DFT-r2SCAN run on ZnTe (space group P6422), +2.25% shear strain between [0001] and [1-100] finished: lowest optical phonon at the zone centre (negative if imaginary) = 51.93 cm⁻¹